DFT results

tetragonal Tl$_{2}$BaTa$_{2}$O$_{7}$ (I4/mmm) by DFT-r2SCAN -> electron mass (in the ab plane) 0.32 m_e
monoclinic Rb$_{2}$Cu$_{2}$CdCl$_{6}$ (C2/m) by r2SCAN+rVV10 -> electron mass (along b) 0.32 m_e, electron mass (at 2° from the normal to the ab plane) 0.42 m_e, electron mass (at 2° from a) 0.56 m_e